HSE06 predicts that interstitial H near Si3N4-covered polar faces of GaN (3.7 Å into the GaN from interface 1, the Ga face, (0001), of GaN against Si3N4, bonded to 1 N at charge +1, bonded to 2 Ga at charge -1) (remark: one site in one model) has a net spin polarization N↑ − N↓ in charge state +1 of 0.00 Bohr magnetons, a shortest bond length of the H atom, to N, charge state +1 of 1.009 Å and a partial charge of the hydrogen atom from intrinsic atomic orbitals, charge state +1 of 0.25 e. PBEsol on HSE06 geometries gives the W_Hf–O_i center in monoclinic HfO2 (charge +1, spin 1/2, about C1 symmetry, nucleus: Hf with 8 O at 2.05 to 2.36 Å, 2.11 Å from the atom with the most spin) (remark: this charge is never the stable one) a Voronoi spin population of the atom of -0.010 electrons. LDA predicts that the polar Pca2₁ phase of Hf0.5Zr0.5O2 with 6.25 cat.% Ca and compensating vacancies on 3.12% of O sites ((111) film at +2% biaxial strain, one quasi-random Hf15Zr15Ca2O62 cell, uniform polarization reversal with oxygen crossing the cation planes, through Pbcm) (remark: not checked against measurements) has a polarization switching barrier of 151.7 meV per formula unit, an energy difference between the reversed and initial states at fixed dopant positions of 0.2 meV per formula unit and a ½ΔP on switching, c-axis component of 67.3 μC/cm². r2SCAN on HSE06 geometries gives vanadium on the silicon site complexed with fluorine in an interstitial position in 4H-SiC in P63mc, hexagonal (4H polytype, charge +1, spin 1/2, on the quasi-cubic site of Si, about C1 symmetry, nucleus: C with 3 Si at 1.85 to 1.87 Å and 1 V at 1.96 Å, 1.96 Å from the atom with the most spin) a Voronoi spin population of the atom of -0.008 electrons.